Calculated properties

Ca8AsP3Br4 (space group R-3m) by r²SCAN+rVV10 -> energy above hull 4 meV/atom, cohesive energy 4.14 eV/atom, density 3.11 g/cm³